First-principles data

crystal; space group; system; theory; remark; result
clean Mo(110) surface; -; "band of the symmetric Mo-Cl stretch of Cl bonded to three Mo (mixed with the symmetric W-Cl stretch of Cl bonded to Mo and W; one mode per cell) at the reacting site after the step WCl5 → WCl4* + Cl*, in-plane cell area of 1.1 nm²"; r2SCAN+rVV10; "not checked against measurements; the product may have lower forms"; infrared intensity (per cell, field normal to the surface) 3.2 km/mol
polar orthorhombic Hf0.5Zr0.5O2(001) thin film (space group Pca2_1) with silicon-terminated CoSi2(001) top and bottom electrodes shorted together; -; 8 cation planes thick, ordered alloy, fluorite-type CoSi2 strained to fit the film, abrupt single-domain model, polarization counted from cubic fluorite, with 1/2 O removed and 1/2 F added for each outermost cation at its top interface, polarized away from the top interface; r2SCAN+rVV10; "the same calculation in HSE06 missed its lab check; the electrode is strained by up to 5.1%"; "electron barrier (interface that the polarization points away from) 1.19 eV; electron barrier (interface that the polarization points toward) 1.50 eV; hole barrier (interface that the polarization points away from) 3.41 eV; hole barrier (interface that the polarization points toward) 3.09 eV"
HfO2; Pca21, #29; substitutional tungsten impurity at the hafnium site, net charge 0, spin quantum number 1, approx. C1 local symmetry; PBEsol on HSE06 geometries; the electron may be partly the host's own; "net spin on all the Hf atoms 0.12 electrons; net spin on all the O atoms 0.48 electrons; net spin on all the W atoms 1.41 electrons"
sapphire (Al2O3); -; complex of a substitutional chlorine impurity at the oxygen site and a substitutional zirconium impurity at the aluminum site, charge +1, spin 1/2, about C1 symmetry, nucleus: O with 3 Al at 1.85 to 2.04 Å and 1 Zr at 2.20 Å, 2.2 Å from the atom with the most spin; hybrid DFT (HSE06); -; "principal ¹⁷O hyperfine value (smallest in size) 0.48 MHz; principal ¹⁷O hyperfine value (middle in size) 0.96 MHz; principal ¹⁷O hyperfine value (largest in size) -9.30 MHz; core-polarization part of the isotropic ¹⁷O hyperfine coupling 1.47 MHz"
reaction Hf(CpH)(NH2)Cl* → Hf(CpH)Cl* + NH2* on Hf/N-terminated HfN(100); -; -; optB88-vdW//rev-vdW-DF2; the same calculation in rev-vdW-DF2 missed its lab check; activation barrier from the adsorbed reactant 1.12 eV
reaction Ti(CH3)2Cp2* → Ti(cyclo[CCHCHCHCH])(CH3)2(Cp)* + H* on Si-terminated C54-TiSi2(111) precovered with 7.7 CH3 per nm²; -; in-plane cell area 1.82 nm²; harmonic transition-state theory on r2SCAN+rVV10//rev-vdW-DF2; "the same calculation in rev-vdW-DF2 missed its lab check on clean surfaces' barriers; the surface itself rearranges; may be too fast, as any rise to the separated fragments isn't counted"; "log10 of the forward rate constant in s⁻¹ (200 °C) -14.8; log10 of the forward rate constant in s⁻¹ (300 °C) -10.0; log10 of the forward rate constant in s⁻¹ (400 °C) -6.7; log10 of the reaction probability per collision from the gas (300 °C, if the layer doesn't block it) -22.3"
Si2N2O; Cmc21, #36; complex of a substitutional aluminum impurity at the silicon site and antisite oxygen on the nitrogen sublattice, charge +1, spin 1/2, about C1 symmetry, nucleus: O with 2 Si at 1.73 Å and 1 Al at 1.85 Å, part of the defect, 2.89 Å from the atom with the most spin; DD-PBE0 on HSE06 geometries; -; "isotropic ¹⁷O hyperfine coupling a 1.25 MHz; axial ¹⁷O hyperfine coupling b (A∥ = a + 2b) -0.21 MHz; quadrupole coupling eQVzz/h of ¹⁷O 5.25 MHz; net spin on the atom (in its Voronoi cell) -0.002 electrons"
amorphous Nb2O5; -; one triplet O2 molecule, at one cell's bottleneck, in a ring of 8 Nb and 8 O atoms, centred 1.94 Å from the nearest atom of the undisturbed glass, closest contact O to O 2.37 Å, at the transition state; r2SCAN+rVV10; "a learned potential made the glass; bonds of the glass change; the search can miss sites where the gas takes an electron or reacts; a lower path may be missing"; "Bader charge of the molecule -0.04 e; share of the free molecule's spin that stays on it 0.98; bond length in the molecule 1.225 Å; largest displacement of an atom of the glass 1.31 Å; strain energy of the glass 1.36 eV; strain energy that stays once the gas is removed 0.30 eV"
a-Ta2O5 (4.7 OH/nm²); -; "C atom (in C4H10Al; bonded to 3 H and C; C-C 1.54 Å) of the adsorbed product of the step O-H* + AlEt3 → O-AlEt2* + C2H6, surface coverage 0.79 nm⁻²"; r2SCAN ΔSCF on r2SCAN+rVV10 geometries; "not checked against measurements; one small patch, and a learned potential made the glass; the surface is metastable, as it has a lower form; the product may have lower forms"; "core-level C 1s binding-energy shift (relative to C bonded to 3 H and C in gaseous AlEt3) -1.65 eV; initial-state part of the C 1s shift (relative to C bonded to 3 H and C in gaseous AlEt3) -0.55 eV; final-state (screening) part of the C 1s shift (relative to C bonded to 3 H and C in gaseous AlEt3) -1.10 eV"
vacancy on an O site with H incorporated, near the interface of Al2O3 on In0.5Ga0.5As(001) with As termination; -; 1.0 Å into amorphous Al2O3 from interface 1, the upper As-terminated In0.5Ga0.5As(001) face against Al2O3; hybrid DFT (HSE06); "one site in one model; this method missed its lab check"; isotropic Al-27 hyperfine coupling of the atom with the most spin (charge state 0) 590.1 MHz
(0001) face of β-Si3N4 bearing 6.0 NH2 and 6.0 NH per 100 Å²; -; "reaction N-SiH2(NHtBu)* + H → N-SiH(NHtBu)* + H2 (hydrogen abstraction by a radical; following N-H* + SiH2(NHtBu)2 → N-SiH2(NHtBu)* + tBuNH2; the grafted Si is bonded to one NH of the surface), in-plane supercell area of 1.50 nm²"; HSE06-D3(BJ)//r2SCAN+rVV10; "not checked against measurements; no other adsorption site was searched"; adsorption energy before reaction (negative if bound) -0.05 eV
gaseous Si(nBu)F2; -; name: butyldifluorosilicon; binary-encounter-Bethe (BEB) theory on Hartree-Fock orbitals with an ωB97M-V threshold; this method missed its lab check; peak total electron-impact ionization cross section 14.4 Å²
amorphous In-Ga-O with In:Ga = 1:1; -; Ga atom (bonded to 4 O at 1.83 to 1.95 Å), quenched structure 5, no defects; r2SCAN with semicore states; "such values missed their lab check; a learned potential made the glass"; quadrupole coupling C_Q of ⁷¹Ga -27.7 MHz
Re ad-cluster of 5 atoms on Ti(0001); -; putative global minimum, unreacted with the surface; DFT (PBEsol); "the same calculation in r2SCAN+rVV10 missed its lab check; the program warned about an electronic state; the slab's magnetism may be an artefact"; "energy per atom relative to the bulk metal 0.94 eV; binding energy per atom against free atoms (positive if bound) 7.85 eV; energy to split into adsorbed clusters of 3 and 2 atoms 0.98 eV"
gas-phase proton-transfer reaction Pt(CH3O)F5 + CH3OH → Pt(CH3O)2F4 + HF; -; -; r2SCAN-D4//ωB97X-D3(BJ); "the same calculation in ωB97M-V missed its lab check on transition metals' reaction enthalpies; a species has a lower, rearranged form; strong spin-orbit coupling is left out"; reaction enthalpy at 298 K -106.1 kJ/mol
non-crystalline Ga2O3; -; "Ga atom (bonded to 6 O; 3.47 Å from the defect) at interstitial H (charge -1; as H on metal; nearest metals Ga at 1.6 Å, Ga at 1.9 Å, Ga at 2.9 Å, Ga at 3.0 Å and Ga at 3.4 Å)"; DFT (r2SCAN); "such values missed their lab check; a learned potential made the glass; usually not the lowest form at this charge; includes a lasting rearrangement of the glass"; "quadrupole coupling C_Q of ⁷¹Ga -18.5 MHz; field-gradient asymmetry η 0.83"